DFT results

amorphous Al–Ba–Si–La–O–N (21.5 at.% Al, 10.3 at.% Ba, 7.7 at.% Si, 3.4 at.% La, 44.4 at.% O and 12.5 at.% N)
functional: r2SCAN+rVV10
remark: a learned potential made the glass; this method failed its lab check; its conductivities tend to be low
Allen-Feldman thermal conductivity at 300 K: 0.693 W/(m K)
thermal diffusivity at 300 K: 0.358 mm²/s

amorphous Zr27.7Hf5.7O66.7
functional: r2SCAN+rVV10
remark: a learned potential made the glass; this method failed its lab check; its conductivities tend to be low
Allen-Feldman thermal conductivity at 300 K: 0.964 W/(m K)
thermal diffusivity at 300 K: 0.384 mm²/s

amorphous Mg–Al–Si–O (16 at.% Mg, 14.4 at.% Al, 10.7 at.% Si and 58.9 at.% O)
functional: r2SCAN+rVV10
remark: a learned potential made the glass; this method failed its lab check; its conductivities tend to be low
Allen-Feldman thermal conductivity at 300 K: 1.26 W/(m K)
thermal diffusivity at 300 K: 0.537 mm²/s

amorphous Al–Zr–O (29.4 at.% Al, 8.8 at.% Zr and 61.8 at.% O)
functional: r2SCAN+rVV10
remark: a learned potential made the glass; this method failed its lab check; its conductivities tend to be low
Allen-Feldman thermal conductivity at 300 K: 1.26 W/(m K)
thermal diffusivity at 300 K: 0.505 mm²/s

amorphous Sb40Ge25Te35
functional: r2SCAN+rVV10
remark: a learned potential made the glass; this method failed its lab check; its conductivities tend to be low
Allen-Feldman thermal conductivity at 300 K: 0.154 W/(m K)
thermal diffusivity at 300 K: 0.122 mm²/s

amorphous Sr–Zr–O (20 at.% Sr, 20 at.% Zr and 60 at.% O)
functional: r2SCAN+rVV10
remark: a learned potential made the glass; this method failed its lab check; its conductivities tend to be low
Allen-Feldman thermal conductivity at 300 K: 0.740 W/(m K)
thermal diffusivity at 300 K: 0.344 mm²/s

amorphous GeTeSeS (atomic ratio Ge:Te:Se:S = 27:26:26:21)
functional: r2SCAN+rVV10
remark: a learned potential made the glass; this method failed its lab check; its conductivities tend to be low
Allen-Feldman thermal conductivity at 300 K: 0.129 W/(m K)
thermal diffusivity at 300 K: 0.104 mm²/s

amorphous In–Zn–O (34.7 at.% In, 6.6 at.% Zn and 58.7 at.% O)
functional: r2SCAN+rVV10
remark: a learned potential made the glass; this method failed its lab check; its conductivities tend to be low
Allen-Feldman thermal conductivity at 300 K: 0.791 W/(m K)
thermal diffusivity at 300 K: 0.318 mm²/s

amorphous Ti–Sc–O (29.9 at.% Ti, 4.1 at.% Sc and 66 at.% O)
functional: r2SCAN+rVV10
remark: a learned potential made the glass; this method failed its lab check; its conductivities tend to be low
Allen-Feldman thermal conductivity at 300 K: 1.21 W/(m K)
thermal diffusivity at 300 K: 0.454 mm²/s

amorphous Zn76In24 oxide
functional: r2SCAN+rVV10
remark: a learned potential made the glass; this method failed its lab check; its conductivities tend to be low
Allen-Feldman thermal conductivity at 300 K: 0.796 W/(m K)
thermal diffusivity at 300 K: 0.293 mm²/s

amorphous Si–Na–Zr–O (21.2 at.% Si, 11.8 at.% Na, 6.3 at.% Zr and 60.8 at.% O)
functional: r2SCAN+rVV10
remark: a learned potential made the glass; this method failed its lab check; its conductivities tend to be low
Allen-Feldman thermal conductivity at 300 K: 0.698 W/(m K)
thermal diffusivity at 300 K: 0.353 mm²/s

amorphous Sn–W–Si–O (22.6 at.% Sn, 5.7 at.% W, 3.1 at.% Si and 68.6 at.% O)
functional: r2SCAN+rVV10
remark: a learned potential made the glass; this method failed its lab check; its conductivities tend to be low
Allen-Feldman thermal conductivity at 300 K: 0.639 W/(m K)
thermal diffusivity at 300 K: 0.286 mm²/s